HSE06 ΔSCF on r2SCAN+rVV10 geometries predicts that a Ru atom (in a molecule with no bond to the surface; bonded to 10 C) of intact adsorbed (2,4-dimethylpentadienyl)(ethylcyclopentadienyl)ruthenium on amorphous Al₂O₃ surface with OH at an areal density of 7.2 nm⁻² (adsorbed at an areal density of 0.90/nm²) (remark: not checked against measurements; one small patch, and a learned potential made the glass; the surface is metastable, as it has a lower form; less sure for a transition metal in a compound) has a core-level Ru 3d5/2 binding-energy shift (relative to Ru bonded to 10 C in gaseous Ru(EtCp)(dmpd)) of -0.19 eV.
r2SCAN ΔSCF on r2SCAN+rVV10 geometries predicts that a Ru atom (bonded to 4 O) of intact adsorbed RuO4 on bare Al(111) (coverage 0.91 per nm²) (remark: not checked against measurements; at best metastable, as a reacted form is lower; less sure for a transition metal in a compound) has a shift in Ru 3d5/2 core ionisation energy (binding energy plus adsorbate-free surface work function) relative to ruthenium attached to 4 O in RuO₄ gas of -9.59 eV, a ruthenium 3d5/2 chemical shift (initial-state part, relative to ruthenium bonded to 4 O in RuO₄ vapour, after adding the work function of the surface without adsorbates) of -5.38 eV and a final-state (FS) term of the Ru 3d5/2 CLS (ref. Ru bound to 4 O in RuO₄ gas, adsorbate-free surface WF added) of -4.21 eV.
r2SCAN ΔSCF on r2SCAN+rVV10 geometries gives a surface Ru atom (bonded to 6 Al and 4 Ru, and to 2 C and Ni of the adsorbate; 0.2 Å above the adsorbate-free surface's top heavy atom; one of 2 alike) beside intact adsorbed NiCp2 on bare RuAl(110) (coverage 1.00 per nm²) (remark: its lab check passed, but had no case like this; partly dissociated, with a bond stretched by over 18%) a Ru 3d5/2 BE shift from the substrate signal of 0.29 eV and a Ru 3d5/2 initial-state shift vs. the substrate line of 0.38 eV.
RPBE ΔSCF on r2SCAN+rVV10 geometries gives a Ru atom (bonded to 6 C, and to 4 Mo of the surface) of intact adsorbed Ru(EtCp)2 on bare Mo(110) (coverage 0.89 per nm²) (remark: not checked against measurements; partly dissociated, with a bond stretched by over 18%; less sure for a transition metal in a compound) a core-level Ru 3d5/2 binding-energy shift (relative to Ru bonded to 10 C in gaseous Ru(EtCp)2, after adding the adsorbate-free surface's work function) of -1.03 eV.